Computed values

[PBEsol on HSE06 geometries] α-quartz SiO2 [P3221], Zr on Si's site next to interstitial H, charge 0, spin 1/2, about C1 symmetry, nucleus: O with 2 Si at 1.61 to 1.62 Å, 3.36 Å from the atom with the most spin (remark: this charge is never the stable one): isotropic ¹⁷O hyperfine coupling a = -20.5 MHz, axial ¹⁷O hyperfine coupling b (A∥ = a + 2b) = -1.09 MHz, quadrupole coupling eQVzz/h of ¹⁷O = -5.11 MHz, net spin on the atom (in its Voronoi cell) = 0.036 electrons
[r²SCAN on HSE06 geometries] monoclinic HfO2 [P21/c], As on O's site, charge 0, spin 1/2, on the O site with 3 Hf at a mean 2.08 Å, about C1 symmetry, nucleus: O with 3 Hf at 2.07 to 2.21 Å, 2.59 Å from the atom with the most spin (remark: this charge is never the stable one; in a test radical the isotropic part was over 25% off the all-electron value): isotropic ¹⁷O hyperfine coupling a = -20.3 MHz, axial ¹⁷O hyperfine coupling b (A∥ = a + 2b) = -7.83 MHz
[r²SCAN on HSE06 geometries] zincite (ZnO), defect pair of N replacing O and a Zn vacancy, charge -2, spin 1/2, about Cs symmetry, nucleus: O with 3 Zn at 1.88 Å, 3.64 Å from the atom with the most spin (remark: in a test radical the isotropic part was over 25% off the all-electron value): isotropic ¹⁷O hyperfine coupling a = -1.46 MHz, axial ¹⁷O hyperfine coupling b (A∥ = a + 2b) = -1.08 MHz
[DFT-HSE06] beta-Ga2O3 [C2/m], N on O's site next to N on O's site, charge -1, spin 1/2, on the O site with 3 Ga at a mean 1.87 Å and the O site with 3 Ga at a mean 1.87 Å, about C2h symmetry, nucleus: O with 3 Ga at 1.84 to 1.95 Å, 3.15 Å from the atom with the most spin, mean of 2 alike (remark: this charge is never the stable one): isotropic ¹⁷O hyperfine coupling a = -1.66 MHz, axial ¹⁷O hyperfine coupling b (A∥ = a + 2b) = -1.53 MHz, quadrupole coupling eQVzz/h of ¹⁷O = 6.61 MHz, field-gradient asymmetry η = 0.04, net spin on the atom (in its Voronoi cell) = 0.009 electrons, net p spin on the atom (in its PAW sphere) = 0.007 electrons